BaAu2GeSeS3 in P1, triclinic; r²SCAN+rVV10; bulk modulus 36 GPa
Ba2Rh2Sb in C2/c, monoclinic; r²SCAN+rVV10; mean Bader charge (Ba) 1.13 e; mean Bader charge (Rh) -0.94 e; mean Bader charge (Sb) -0.39 e
MgZr2Ni in P4mm, tetragonal; r2SCAN; unscreened plasma energy of free electrons 4.04 eV; least unscreened plasma energy over polarisations 3.65 eV; lowest plasmon 15.25 eV; plasmonic quality −ε1/ε2 at 633 nm 0.25; sunlight absorbed by an opaque piece 38 %; daylight through a 10 nm film 21 %
Ba2PdBi3 in Pmm2, orthorhombic; r²SCAN+rVV10; bulk modulus 39 GPa
dysprosium iodate (Dy(IO3)3) in P2_1/c, monoclinic; r2SCAN; electrons per atom (filled shells, Dy 5d) 1.1; band centre from the valence band top (filled shells, Dy 5d) -3.15 eV; electrons per atom (filled shells, I 5p) 2.2; band centre from the valence band top (filled shells, I 5p) -4.91 eV; electrons per atom (filled shells, O 2p) 4.9; band centre from the valence band top (filled shells, O 2p) -2.14 eV
Zr3Ru2Pd in P4/mmm; r2SCAN; quadrupole coupling size (Pd) 23.8 MHz; highest NQR line (Pd) 7.13 MHz
stibnite Sb2S3 in Pnma; GW (G0W0@r²SCAN); calculated least direct gap 2.05 eV; quasiparticle weight at valence top 0.76; quasiparticle weight at conduction bottom 0.78; calculated band gap with spin-orbit coupling 1.86 eV; calculated least direct gap with spin-orbit coupling 1.93 eV [expt.: smallest direct gap 1.72 eV (single crystal, direct, optical absorption), band gap 1.7 eV (0 K)]
SrAgAuSn2 in I-4m2; r2SCAN; electrons per atom (filled shells, Ag 4d) 9.8; band centre from the Fermi level (filled shells, Ag 4d) -5.14 eV; electrons per atom (filled shells, Au 5d) 9.7; band centre from the Fermi level (filled shells, Au 5d) -4.80 eV; electrons per atom (filled shells, Sn 5s) 1.6; band centre from the Fermi level (filled shells, Sn 5s) -7.55 eV
NpO2Br in P2_1/m, monoclinic; r²SCAN+rVV10; largest spin moment within a sphere 1.76 μB
Pd2CuAg2 in C2/c, monoclinic; r2SCAN; formation energy -0.03 eV per atom
Hf2MoZn2 in Cmmm, orthorhombic; r2SCAN; shear modulus 38.1 GPa; Young's modulus 104 GPa; Poisson ratio 0.37; density 10.9 g/cm³; hydrostatic bulk modulus 127 GPa; universal anisotropy index 0.71
C10H8F5O4Re in P-1; HSE06; calculated least direct gap 3.33 eV; calculated band gap with spin-orbit coupling 3.25 eV; calculated least direct gap with spin-orbit coupling 3.28 eV
Y4Bi2PSe in P2/m, monoclinic; r²SCAN+rVV10; states at the Fermi level per eV per atom of its element (Y 4d) 0.43; states at the Fermi level per eV per atom of its element (Bi 6s) 0.002; states at the Fermi level per eV per atom of its element (Bi 6p) 0.11; states at the Fermi level per eV per atom of its element (P 3p) 0.057; states at the Fermi level per eV per atom of its element (Se 4p) 0.046
BaSr5Ag6 in Cmmm; r2SCAN; states at the Fermi level 0.83 per eV per atom
Fe3Co5 in Fmmm, orthorhombic; r2SCAN; interband ε2 (3 eV) 18; interband ε2 (5 eV) 4.8
TlSe-type KInS2 in I4/mcm; r2SCAN; band centre from the valence band top (filled shells, S 3p) -1.45 eV
VRhGe in P4/nmm, tetragonal; r2SCAN; volume 14.2 Å³ per atom
Ca4SbNTe in Cmcm, orthorhombic; r²SCAN+rVV10; volume 25.7 Å³ per atom
WMo2Ru5 in Fmm2, orthorhombic; r2SCAN; mean interband ε2 from 800 to 2500 nm 68
LiMnNp2O8 in Cmmm; r²SCAN shifted to the HSE06 gap; calculated onset above band gap 0.59 eV; onset of direct absorption at 10 per μm 3.72 eV; direct absorption at 589 nm 0.00 per μm; efficiency of an ideal solar cell 0.5 μm thick by direct absorption 5.7 %
C5H4ClN2O2Rh in P2_1/c, monoclinic; r²SCAN+rVV10; electrons per atom (filled shells, Rh 4d) 7.9; band centre from the valence band top (filled shells, Rh 4d) -3.37 eV; electrons per atom (filled shells, C 2p) 2.5; band centre from the valence band top (filled shells, C 2p) -6.69 eV; electrons per atom (filled shells, O 2p) 4.4; band centre from the valence band top (filled shells, O 2p) -7.72 eV
TiMnRhIr in F-43m, cubic; r2SCAN; net magnetic moment 1.24 μB per atom
Y2Ru3RhSi4 in P-4m2; r2SCAN; mean Bader charge (Y) 1.80 e; mean Bader charge (Ru) -1.15 e; mean Bader charge (Rh) -1.17 e; mean Bader charge (Si) 0.25 e
LiIn2GaF6 in Fm-3m, cubic; r2SCAN; electrons per atom (filled shells, In 5s) 1.8; band centre from the valence band top (filled shells, In 5s) -1.31 eV; electrons per atom (filled shells, In 5p) 0.5; band centre from the valence band top (filled shells, In 5p) -4.75 eV; electrons per atom (filled shells, Ga 4s) 0.4; band centre from the valence band top (filled shells, Ga 4s) -7.88 eV
K2LiIrH6 in P-3m1; r²SCAN shifted to the HSE06 gap + SOC; refractive index at long wavelengths 1.74; electronic permittivity 3.04; refractive index at 589 nm 1.78; birefringence at long wavelengths 0.046; birefringence at 589 nm 0.053; Abbe number 29
Ca2PtGe3 in Fmmm; r2SCAN; plasma frequency 3.22 eV; rms Fermi velocity 5.11 ×10⁵ m/s; resistivity times mean free path 25.9 ×10⁻¹⁶ Ω m²; lowest plasma frequency 2.42 eV; highest plasma frequency 3.72 eV; resistivity times mean free path along best axis 19.5 ×10⁻¹⁶ Ω m²
LiSrPdAs2 in I-4m2, tetragonal; r2SCAN; mean Bader charge (Li) 0.86 e; mean Bader charge (Sr) 1.41 e; mean Bader charge (Pd) -0.49 e; mean Bader charge (As) -0.89 e
MoNi3Zn2 in P4/mmm, tetragonal; r2SCAN; field gradient Vzz (Mo) -0.54 ×10²¹ V/m²; field gradient's asymmetry (Mo) 0.00; quadrupole coupling size (Mo) 0.286 MHz; highest NQR line (Mo) 0.086 MHz; field gradient Vzz (Zn) -1.12 ×10²¹ V/m²; field gradient's asymmetry (Zn) 0.00
Ba5Al3F19 in I4/m; r2SCAN; distance to the next valence band 0.00 eV
Co2PtSb6 in P-31m, trigonal; r2SCAN; states at the Fermi level 0.48 per eV per atom
MnIr4 in I4/m, tetragonal; r2SCAN; states at the Fermi level 0.77 per eV per atom
V6Mo3Cr in P21/m; r2SCAN; resistivity times mean free path along worst axis 11.8 ×10⁻¹⁶ Ω m²; spin polarisation of current 18 %